Within DD-r2SCANH with spin-orbit coupling, Ba2CuAlS4 (I-4) is found to have a DD-r2SCANH minimum direct gap minus fundamental gap of 0.00 eV.
Li1 Rb2 S4 V1 (Fddd) was studied in DD-r2SCANH with spin-orbit coupling, where its DD-r2SCANH minimum direct gap minus fundamental gap equals 0.00 eV.
Within DD-r2SCANH with spin-orbit coupling, MgO$_5$Sn$_2$ (Cm) is found to have a DD-r2SCANH minimum direct gap minus fundamental gap of 0.20 eV.
Within DD-r2SCANH with spin-orbit coupling, monoclinic AgO is found to have a DD-r2SCANH minimum direct gap minus fundamental gap of 0.25 eV.